First-principles data

[HSE06] La12Mn3Al4Se28 in P1: calculated energy band gap = 0.7 eV
[r2SCAN+rVV10] Ni8Zn in I4/mmm: heat of formation = 0.0 eV/atom
[optB86b-vdW] LiHgAsO4 in I-4: D_calc = 5.54 g/cm^3, formation energy with respect to competing phases = 40 meV atom⁻¹
[r2SCAN+rVV10] Rb4In2Te5 in P-1: cell volume per atom = 42 Å3/atom
[r2SCAN] NaHf3N4 in Cmmm: rigidity modulus = 171 GPa, elastic modulus (E) = 409 GPa
[LDA] Nb5Cu4Si4 in I4/m: D_calc = 7.70 g/cm^3, formation energy with respect to competing phases = -14 meV atom⁻¹, DOS at the Fermi level = 0.30 per eV per atom
[r2SCAN] Sc3BC3 in C2/m: net magnetic moment μ = 0.0 μ_B/atom
[r2SCANh] GaHf3N2 in P63/mmc: calculated energy band gap = 0.0 eV
[RPBE] SrPd5 in P6/mmm (remark: +0.73 eV on another face): oxygen adsorption energy calculated with the RPBE functional = 0.24 eV
[r2SCAN (on a learned potential's structures, which DFT didn't relax again where its forces were small, with any size correction from that potential's own relaxations)] AlGeO3 in P-31m, ion: Li, by: interstitial, directions: 1: migration energy Em of Li_i along the easiest route = 0.395 eV
[r2SCAN] W3Ge4 in I4/mmm, (114) surface: specific surface energy = 1.8 J/m2
[r2SCAN] MgCoNi in Amm2: heat of formation = -0.1 eV/atom
[r2SCAN+rVV10] La2Pt7In12 in P-6: rigidity modulus = 22 GPa, elastic modulus (E) = 61 GPa
[the study of a defect (r2SCAN+rVV10, against HSE06's band edges)] BaSn2S3 in P21/m, interstitial Al: defect formation energy (DFE) with EF at the center of the band gap, under defect-favoring growth conditions = 2.87 eV, midgap interstitial formation energy E_form relative to the elemental phase = 0.93 eV
[r2SCAN] HfRh3Ge2(10-12) surface in P63/mmc: specific surface energy = 1.8 J/m2
[r2SCAN] CaYAl4 in F-43m: net magnetic moment μ = 0.0 μ_B/atom